Calculated properties

HSE gives Al4SiC4 (Pnma) a net magnetic moment μ of 0.00 μ_B/atom.
r²SCAN gives Ba5Sb3 (P63/mcm) (remark: the magnetic order is undecided) a net magnetic moment μ of 0.12 μ_B/atom.
r²SCANh gives the hafnium titanium oxide Hf$_{7}$TiO$_{16}$ (P-1, #2) a net magnetic moment μ of 0.00 μ_B/atom.
HSE gives Al$_{2}$AsP (P-4m2, #115) a net magnetic moment μ of 0.00 μ_B/atom.
r²SCAN+U gives Na2Ni7O14 (P-1) a net magnetic moment μ of 0.00 μ_B/atom.
r²SCAN gives Th$_{3}$Si$_{2}$S (Immm, #71) a net magnetic moment μ of 0.00 μ_B/atom.
HSE predicts that Ag$_{2}$HgGeSe$_{4}$ (Pmn2$_{1}$, #31) has a net magnetic moment μ of 0.00 μ_B/atom.
HSE predicts that Ga$_{11}$O$_{15}$N (P1, #1) has a net magnetic moment μ of 0.00 μ_B/atom.